When a Zn atom (neighbours O at 1.87, 1.88 and 1.99 Å; nearest metal Zn at 2.84 Å; 2.83 Å from the defect) at an O vacancy (charge +2; the missing O was bonded to 2 Ga and 1 Zn; nearest metals Zn at 2.8 Å, Ga at 2.9 Å, Ga at 3.0 Å, Zn at 3.0 Å and Ga at 3.3 Å) in amorphous Ga-Zn mixed oxide with a molar Ga-to-Zn ratio of 1:2 is calculated with r²SCAN (remark: not checked against measurements; a learned potential made the glass; includes a lasting rearrangement of the glass; without the cell's charged background, about 0.2 eV higher per unit of positive charge; with the core hole its sign may differ), the initial-state Zn 1s binding-energy shift (relative to its element's mean in the defect-free film) is 0.88 eV and the initial-state Zn 1s binding-energy shift (relative to the same atom without the defect) is 0.75 eV. When a substitutional niobium impurity at the yttrium site in YAG (Al5O12Y3) (space group Ia-3d) is calculated with DD-RSH-CAM, the distance from the Nb atom to its nearest neighbour, O (charge -1) is 2.33 Å and the displacement of the Nb atom from the lattice site (charge -1) is 0.00 Å. When polar orthorhombic (Pca21) HfO2 with Y on 6.25% of the cation sites and compensating vacancies on 1.56% of the O sites ((111) film at -2% biaxial strain, one quasi-random Hf30Y2O63 cell, lowest unconstrained path found for polarization reversal in 32 formula units) is calculated with HSE06 on r2SCAN+rVV10 geometries (remark: not checked against measurements), the switching barrier is 35.7 meV per formula unit. When an isolated slab of 6 cation layers cut parallel to the (100) plane of β-Ga2O3 (space group C2/m) (indexed with a = 12.2 Å, b = 3.0 Å, c = 5.8 Å, (2×1) slab, each surface with 5 adsorbed H2O per 35 Å²) is calculated with one-shot HSE06 on r2SCAN+rVV10 orbitals and geometries (remark: not checked against measurements; some molecules are loosely bound and turn easily; sensitive to the arrangement of H; the k-mesh can miss a band edge), the ionisation energy (face with the higher vacuum level) is 6.61 eV, the ionisation energy (face with the lower vacuum level) is 6.55 eV, the electron affinity (face with the higher vacuum level) is 2.30 eV, the electron affinity (face with the lower vacuum level) is 2.24 eV and the calculated band gap (counting any surface states) is 4.31 eV. We ran r2SCAN+rVV10 on the etch step (*O)3Si(CH3) + HF(g) + H2O(g) → (*O)3SiF + CH4(g) + H2O(g) (HF replacing CH3, with H2O as the proton's relay) on α-cristobalite SiO2(101) surface with 4.9 single silanols/nm² (simulation box with 1.63 nm² in-plane area) (remark: other bonds change too) and found that its length of the new Si-F bond in the product is 1.57 Å. We ran r2SCAN+rVV10 on a shorted capacitor of tetragonal (P4mm) PbTiO3 (001) on SrO-ended SrRuO3(001) and under SrO-ended SrMoO3(001) (17 cation planes thick, ending in TiO2, cubic perovskite SrRuO3 and cubic perovskite SrMoO3 strained to fit the film, abrupt single-domain model, polarized away from the top interface, at the interface that the polarization points toward) (remark: not checked against measurements) and found that its distance from the film's outermost cations to the electrode's first plane is 1.94 Å, its buckling of the electrode's first plane is 0.27 Å, its Bader charge of the nearer half of the electrode is -0.27 e/nm², its mean Bader charge of the film's outermost O is -1.29 e and its greatest height of the film's O beyond its outermost cations is -0.19 Å. We ran rev-vdW-DF2 on Pt(CH2CHCH2)2 adsorbed on Si-terminated PtSi(011) (b < a < c) precovered with 15.8 Si nm⁻² (slab area 1.58 × 10⁻¹⁴ cm² per cell) (remark: this method missed its lab check on clean surfaces; the surface itself rearranges; the search may have missed a lower arrangement of the layer; it binds differently on the clean surface) and found that its change in adsorption energy from the clean surface (positive if weaker) is 0.93 eV. We ran r2SCAN+rVV10 on the reaction AlH* + F* + H2(g) → AlH2* + HF(g) at a top Al atom (originally bonded to 6 F) on six-coordinate site of α-AlF3(01-12) (periodic surface cell, 1.92 nm² in area) (remark: not checked against measurements) and found that its reaction energy of the ligand's uptake is 2.36 eV. When H interstitial near the SiO2–Si(111) interface (0.8 Å on the Si side of interface 1, coordinated by 2 Si at charge +1 and by 1 Si at charge -1) is calculated with TASK (remark: one site in one model; a metastable level in HSE06; the same calculation in HSE06 missed its lab check), the transition level above valence band of Si (+1/0) is 0.85 eV. When the reaction Cl* + H* → HCl(g) (recombinative desorption) at two top atoms that face each other across a trough (Si-Cl and Ge-H) on otherwise H-covered Si(110) (1.25 nm² cell) is calculated with r2SCAN+rVV10, the Cl-H distance at the transition state (a bond that the reaction forms) is 1.35 Å, the Ge-H distance at the transition state (a bond that the reaction breaks) is 2.19 Å, the Si-Cl distance at the transition state (a bond that the reaction breaks) is 3.22 Å and the lower bound on the transition state's imaginary frequency is 163 cm-1. When monolayer puckered GeS (free-standing) containing Si_Ge is calculated with HSE (remark: a lower bound, as the guest's own compounds aren't counted; not checked against measurements), the formation energy when neutral (Ge-rich, with Si from diamond-structure Si) is 0.25 eV and the formation energy when neutral (S-rich, with Si from diamond-structure Si) is -0.19 eV. When perovskite SrHfO3 with 1 Hf replaced by In and 1 O by F in a supercell of 8 formula units (most stable of the configurations tested, unstressed, P1 space group) is calculated with r2SCAN+rVV10 (remark: not checked against measurements), the mean bond length of Sr is 2.672 Å, the shortest bond of Sr is 2.465 Å, the effective coordination number of Sr is 7.9, the largest displacement of Sr from its ideal site is 0.19 Å, the mean bond length of Hf is 2.077 Å and the shortest bond of Hf is 1.946 Å.